First-principles data

the reaction Zn(C2H5)2F* → Zn(C2H5)2* + F* on Ir(111) by harmonic transition-state theory on optB88-vdW//rev-vdW-DF2 (remark: the same calculation in rev-vdW-DF2 missed its lab check on barriers; only an estimate, as no saddle converged; a reactant or product has no intact minimum) → log10 of the reverse rate constant in s⁻¹ at 300 °C, per site at unit coverages 9.4
O at the asymmetric 70° grain boundary (10 -6 -4 1)/(8 -6 -2 -9) in hcp Ru, lowest arrangement found, 1.99 solute atoms per nm² by PBEsol (remark: not checked against measurements; the solute changed the boundary's structure) → per-solute average segregation energy vs. the ground-state site in bulk Ru, negative if bound -2.80 eV
Rh3P2 [P-4m2] by rev-vdW-DF2 (remark: not checked against measurements; has imaginary modes) → ΔHf (from solid Rh and black phosphorus) -0.7 eV atom⁻¹
the reaction MoOCl4(g) + 5 SiH3N(CH3)2(g) → MoSi2(s) + 5 CH3NCH2(g) + 2 SiCl2(g) + SiO(g) + 10 H2(g) by optB88-vdW//rev-vdW-DF2 (remark: this method missed its lab check, putting depositions too far uphill) → E_elec(products) − E_elec(reactants) 7.86 eV, reaction free energy ΔG(T = 200 °C, pi = 1 bar for each gas) -0.78 eV, reaction free energy ΔG(T = 300 °C, pi = 1 bar for each gas) -2.30 eV, reaction free energy ΔG(T = 400 °C, pi = 1 bar for each gas) -3.84 eV
dissociation of SiI₃OC(CH₃)(CHC(CH₃)(O))* into acac* and SiI₃* on Si-terminated CoSi₂(111), acac: acetylacetonate by rev-vdW-DF2 (remark: this method missed its lab check; only an estimate, as no saddle converged) → TS energy vs. gas-phase reactant -0.80 eV
oxygen vacancy in amorphous In–Ga–Zn–O (In:Ga:Zn = 1:3:6), 154-atom sample no. 4 by r2SCAN (remark: a learned potential made the glass; not checked against measurements; corrected for the glass's own relaxation) → long-range diffusion barrier relative to the most stable site, q = +2 1.04 eV
C2* → 2 C* on the Rh(111) surface by rev-vdW-DF2 → C–C distance at the transition state (breaking bond) 2.29 Å, ν‡ (magnitude of the imaginary frequency, fixed slab) 225 cm-1, Bader charge on the adsorbate in the transition state (net) -0.63 e, zero-point energy contribution to the forward activation barrier -0.03 eV
V_Ga in free-standing monolayer GaS by dielectric-dependent range-separated hybrid r2SCAN (remark: such values missed their lab check) → trap level Et − Ev (−/2−) 3.92 eV, trap depth Ec − Et (−/2−) 0.37 eV, (-1/-2) charge transition level relative to the vacuum level -3.42 eV, trap level Et − Ev (+/−) 1.43 eV, trap depth Ec − Et (+/−) 2.86 eV, (+1/-1) charge transition level relative to the vacuum level -5.91 eV
4H-SiC [P63mc], N on C's site next to a vacancy of C, 4H polytype, charge -1, on the C site with 4 Si at 1.89 Å and the C site with 4 Si at 1.88 to 1.90 Å by r2SCAN (remark: such values missed their lab check; the frozen core may make Si's shifts 10 to 20% too large) → defect-induced change in the 2p binding energy of one silicon atom 1.2 Å from the center of the defect (initial-state model, relative to the perfect crystal) -0.81 eV, defect-induced change in the 2p binding energy of one silicon atom 2.0 Å from the center of the defect (initial-state model, relative to the perfect crystal) -0.02 eV, initial-state contribution to the Si 2p XPS binding-energy shift from the pristine crystal, averaged over 2 atoms 2.4 Å from the defect centre -0.85 eV, initial-state contribution to the Si 2p XPS binding-energy shift from the pristine crystal, averaged over 2 atoms 2.9 Å from the defect centre 0.05 eV, defect-induced change in the 2p binding energy of one silicon atom 3.4 Å from the center of the defect (initial-state model, relative to the perfect crystal) -0.86 eV
gaseous PHMe, name: hydrido(methyl)phosphorus by ωB97X-D3(BJ) → P–H interatomic distance (central atom to ligand) 1.422 Å, distance between P and C 1.843 Å, C–P–H interatomic angle 96 degrees
MFM capacitor at V = 0 (film: Pca21 Hf₀.₅Zr₀.₅O₂ (001), both electrodes: Mo (110)), 8 cation planes thick, ordered alloy, bcc Mo strained to fit the film, abrupt single-domain model, polarization counted from cubic fluorite, with 1/2 O added for each outermost cation at its top interface, polarized toward the top interface by r2SCAN+rVV10 (remark: not checked against measurements) → out-of-plane polarization at the film center normalized to the bulk value 99 %
the gas-phase dissociative electron attachment e⁻ + NiOBr → NiBr + O⁻ by B2GP-PLYP-D3(BJ)//ωB97X-D3(BJ) (remark: not checked against measurements) → thermodynamic energy threshold E_thr at 0 K 1.13 eV
gas-phase reaction AlMe2(OEt) → AlHMe2 + MeCHO by r2SCAN-D4//PBE0-D3(BJ) (remark: not checked against measurements; the saddle lies below the separated products) → ΔH‡_298K for a single step 143.5 kJ/mol
diamond-cubic Ge, substitutional gold dopant (AuGe), net spin 0 μB at charge -1 and 1 μB at charge -2 by HISS (remark: the spin is unsure; such values missed their lab check) → vertical emission energy for recombination of a conduction band electron with the defect in charge state -1 0.21 eV, vertical excitation energy from the defect level to the CBM, initial charge state -2 0.41 eV, vertical luminescence energy for valence-band hole capture, initial defect charge -2 0.65 eV, E_abs for hole photoemission to the valence band from q = -1 (vertical) 0.86 eV
Si(001)/Si₄O₅N₂ system, Si dangling bond (backed by three Si, a model of the Pb1 centre) with B in place of the Si near the interface, 1.1 Å into the Si from interface 2 by HSE06 (remark: one site in one model) → net spin magnetic moment in charge state 0 0.00 Bohr magnetons, shortest interatomic distance from the B atom to a bonded neighbour, Si, charge state 0 2.012 Å, Q(B) from IAO analysis, charge state 0 -0.52 e
free pair of neutral barium and bismuth atoms, lowest electronic state found, head-on collision, by centre-of-mass energy by scalar-relativistic ωB97M-V (remark: not checked against measurements; lacks spin-orbit coupling, which matters here) → internuclear separation at closest approach for E = 1 eV 2.417 Å, internuclear separation at closest approach for E = 3 eV 2.265 Å, internuclear separation at closest approach for E = 10 eV 2.007 Å, internuclear separation at closest approach for E = 30 eV 1.708 Å, internuclear separation at closest approach for E = 100 eV 1.363 Å